Calculated properties

Formula & Symmetry & Functional & ΔEf [eV/atom] \\
\hline
CaRa2Br6 & I4/m, No. 87 & r2SCAN+rVV10 & -2.4 \\
Fe3Pr2B12 & Pmm2, No. 25 & PBE & -0.3 \\
InPtTa & F-43m, No. 216 & r2SCAN & -0.5 \\
LiCrVO4 & Imma & r2SCAN & -2.5 \\
KCu2VS4 & Ama2 & PBE & -0.8 \\
H2IClO5 & Cm, No. 8 & r2SCAN+D4 & -0.2 \\
PdAgKF6 & P3m1, No. 156 & r2SCAN & -1.9 \\
PtBa2O2 & I4/mmm, No. 139 & HSE06 & -2.0 \\